According to DFT (r2SCAN), Li3Y3Pd2PtSi3 (Cc) (remark: doubtful: it includes the strain energy of another functional's geometry) has a relative energy E_rel (reference: Imm2 ordering) of -0.016 meV/atom.

At the DFT (r2SCAN) level, Ba3NiO4 (R-3c) (+2% uniaxial strain along [0001], other dimensions held) shows a mean NN distance of 2.284 Å, a shortest Ba–X distance (X in the first shell) of 2.747 Å and a d_max from Ba to its first coordination shell of 2.925 Å.

At the PBEsol+SOC level, CoAg (P4/nmm) shows a magnetic moment per atom of 0.8 μB per atom.

According to DFT-LDA, ZrTiMn2Co2 (Pc) (remark: doubtful: the cells may be in different spin or electronic states, so their differences needn't come from the stated change) has a magnetic moment per atom of 0.0 μB per atom.

At the DFT (r2SCAN) level, Mo4AuGeC2 (P-6m2) shows an elastic modulus C33 of 321.1 GPa, an elastic modulus C44 of 72.24 GPa, a polycrystalline Poisson's ratio ν (Hill average) of 0.349, a longitudinal sound velocity vl (polycrystalline) of 5.633 km/s, a transverse wave speed cT in a polycrystalline solid of 2.710 km/s and a θD^el of 379.7 K.

At the SevenNet-0 (machine-learned potential) level, Mg2Sb2O7 (C2/m) shows a minimum optical phonon frequency ω_min at the Γ point (imaginary modes negative) of 18.65 cm-1.

According to hybrid DFT (HSE06), the plutonium silicide PuSi3 (Pm-3m) (remark: not the ground state) has an atomic volume of 17 Å3/atom.

At the DFT (r2SCAN) level, infinite-layer SrCuO2 (P4/mmm) (+0.75% [001] uniaxial strain) shows an average transverse strain of -0.089 %.

At the hybrid DFT (HSE06) level, the Os-Ga compound OsGa2 (Fddd) shows a calculated smallest valence-to-conduction band gap at the same k-point of 1.601 eV.

At the DFT-LDA level, the Pd-Ni-Cu-Sn compound PdNiCuSn (Pmmm) (strained +2.4% in shear between [001] and [010]) shows a minimum optical phonon frequency ω_min at the Γ point (imaginary modes negative) of 113.3 cm-1.

At the PET-OMAD-S (machine-learned potential) level, CsCl-type PdIn (-3% isotropic strain within the (111) plane) shows an E_strain of 21.23 meV/atom and an average in-plane normal stress (+ tensile, − compressive) of -6.622 GPa.

At the DFT (r2SCAN) level, ordered BaMg0.75Cd0.25 (P4/mmm) shows an elastic modulus C33 of 23.32 GPa, an elastic modulus C44 of 17.66 GPa, a polycrystalline Poisson's ratio ν (Hill average) of 0.255, a longitudinal sound velocity vl (polycrystalline) of 2.913 km/s, a transverse wave speed cT in a polycrystalline solid of 1.671 km/s and a θD^el of 160.5 K.

At the DFT (r2SCAN) level, the Ta-Ir-Co compound TaIrCo4 (F-43m) shows a magnetic moment per atom of 1.2 μB per atom.

At the hybrid DFT (HSE06) level, NdSb2O4Cl (P4/mmm) shows a magnetic moment per atom of 0.4 μB per atom.

According to DFT-LDA, the tantalum sulfide TaS2 (R-3m) has an average DOS within approximately ±0.2 eV of the Fermi level of 0.539 states/eV per atom.

According to r2SCAN+SOC, the Nb-Co-Ni-Cu compound Nb4Co3Ni3Cu2 (Pm) (+0.8% isotropic strain within the (001) plane) has an average DOS within approximately ±0.4 eV of the Fermi level of 1.200 states/eV per atom.

According to vdW-DF3-opt2, the Ti-Nb-Ir compound Ti5NbIr6 (Immm) has an average DOS within approximately ±0.4 eV of the Fermi level of 0.628 states/eV per atom.

At the MS-PBEl level, Hf2VC2N (Imm2) (cell parameters taken from Hf2NbC2N) shows a calculated bandgap energy of 0.0 eV.

At the DFT (r2SCAN) level, the scandium nickel tin germanide Sc4Ni6SnGe3 (Pm) (1.5 GPa) shows an atomic volume of 15 Å3/atom.

At the DFT (PBEsol) level, the Rh-Mn-Ag compound RhMn3Ag2 (Amm2) (remark: not the ground state) shows a formation energy from the elements of 0.3 eV atom⁻¹.

According to DFT (PBEsol), RbKTiCl6 (I-4) (remark: doubtful) has a me* of 2.15 m_0.

At the DFT (r2SCAN) level, Sr2ZrTiO6 (C2/m) shows a lattice parameter a of 9.801 Å, a lattice constant b of 5.670 Å, a lattice parameter c of 5.700 Å, a ρ of 5.278 g/cc, a mean NN distance of 2.093 Å and an angle β between the conventional lattice vectors a and c of 125.4 °.

At the DFT-LDA level, VCo5Al2 (R-3m) (remark: doubtful: the run may have ended in a false, metastable or unconverged electronic or spin state) shows a magnetic moment per atom of 0.0 μB per atom.

According to DFT-LDA, SrCoCdGa2 (P4/mmm) has an atomic volume of 20 Å3/atom.